Computed values

According to HSE, LaZnSi2 (P21/m) (+1.5% uniaxial strain along [100]) has a density of states within about 0.2 eV of the Fermi level of 0.266 states/eV per atom.

According to r²SCAN, Au3Ge (Pm-3m) has a lowest optical phonon at the zone centre (negative if imaginary) of 36.00 cm⁻¹.